Simulation summary

compound	theory	log10 of the forward rate constant in s⁻¹ at 200 °C, per site at unit coverages	log10 of the forward rate constant in s⁻¹ at 300 °C, per site at unit coverages	log10 of the forward rate constant in s⁻¹ at 400 °C, per site at unit coverages	log10 of the reverse rate constant in s⁻¹ at 300 °C, per site at unit coverages
CHCHC(O)CCHC + O → CCHC(O)CCHC + OH reaction with all species adsorbed on Mo(110)	harmonic transition-state theory on RPBE//rev-vdW-DF2	-2.7	0.1	2.0	6.7
the reaction cyclo[C(CC)CCC(CH)CHCH]* + O* → cyclo[C(C)CCC(CC)CHCH]* + OH* on Ru(10-15)	harmonic transition-state theory on RPBE//rev-vdW-DF2	-4.0	-0.9	1.2	3.1